DFT results

Formula  Symmetry  System  Theory  Remark  Result
ordered Mg₀.₂₅Cd₀.₇₅S  R3m, no. 160  -4.5% (10-10) biaxial strain  HSE  -  lowest zone-center optical phonon frequency (negative if imaginary) 30.40 cm⁻¹
Li₅Mg  P-62m, no. 189  at the lattice parameters of MgSn₅  r²SCAN  -  lowest zone-center optical phonon frequency (negative if imaginary) 106.5 cm⁻¹
MoCrTa₄Ti₄  P-1, no. 2  -3.6% (001) biaxial strain  PET-MAD-S 1.6 (machine-learned potential)  -  lowest zone-center optical phonon frequency (negative if imaginary) 90.99 cm⁻¹
As₂SSe₂  R-3m, no. 166  -1.5% (0001) biaxial strain  CHGNet 0.3.0+D3(BJ) (machine-learned potential)  -  lowest zone-center optical phonon frequency (negative if imaginary) -82.91 cm⁻¹
LiK₂As  R3m, no. 160  -  optB88-vdW  doubtful: it relaxed to a cell whose proportions differ from the given one's by over 8%  lowest zone-center optical phonon frequency (negative if imaginary) 103.9 cm⁻¹
Al₂CuNiPt₂Ti₂  P-4m2, no. 115  uniaxial [001] strain of -1%  MACE-MPA-0 (machine-learned potential)  -  lowest zone-center optical phonon frequency (negative if imaginary) -60.97 cm⁻¹
Cd₄BeS₅  I-4, no. 82  -  r²SCAN+D4  -  lowest zone-center optical phonon frequency (negative if imaginary) 62.48 cm⁻¹; direction-averaged optical dielectric constant 5.455; polarization-averaged long-wavelength refractive index 2.336; extraordinary minus ordinary refractive index 0.009
BaGe2  P-3m1  on the lattice of BaSi2  MACE-MPA-0 (machine-learned potential)  -  lowest zone-center optical phonon frequency (negative if imaginary) 115.3 cm⁻¹
β-molybdenum digermanide  I4/mmm, no. 139  uniaxially strained by -3.6% along [100], zero transverse strain  GGA-PBEsol  -  lowest zone-center optical phonon frequency (negative if imaginary) 204.6 cm⁻¹
B2 CoAl  Pm-3m  +1% biaxial strain in the (111) plane  HSE03  -  lowest zone-center optical phonon frequency (negative if imaginary) 323.0 cm⁻¹
stannite ZnCu₂SiTe₄  I-42m, no. 121  uniaxial [110] strain of -1.5%  r²SCAN  -  lowest zone-center optical phonon frequency (negative if imaginary) 56.71 cm⁻¹
PdK₂Se₂  Cmc2₁, no. 36  -  SevenNet-0 (machine-learned potential)  -  lowest zone-center optical phonon frequency (negative if imaginary) 24.20 cm⁻¹
ZnCo2Ga  Fm-3m  -  r²SCAN  -  lowest zone-center optical phonon frequency (negative if imaginary) 223.3 cm⁻¹
rutile lead dioxide  -  -1.2% (100) biaxial strain  LDA  -  lowest zone-center optical phonon frequency (negative if imaginary) 76.69 cm⁻¹
ordered Cd₀.₂Hg₀.₆Zn₀.₂Se  R3m, no. 160  -  GGA-PBEsol  -  lowest zone-center optical phonon frequency (negative if imaginary) 18.47 cm⁻¹; κ_l,avg (300 K) 1.033 W/m·K; 300 K lattice thermal conductivity (LTC) transverse to the c axis 1.237 W/m·K; isotopically pure lattice thermal conductivity κ_pure at 300 K, averaged over x, y and z 1.041 W/m·K
InPd₄Lu  F-43m, no. 216  at the lattice parameters of LuCu₄In  HSE  -  lowest zone-center optical phonon frequency (negative if imaginary) -69.75 cm⁻¹